Calculated properties

Formula; Symmetry; Functional; Remark; Formation energy [eV/atom]
La3CoGa3Sn2; P-62m; GAM; doubtful: it includes the strain energy of another functional's geometry; -0.39
PtSe2; Pnma; MS1; doubtful: it includes the strain energy of another functional's geometry; -0.28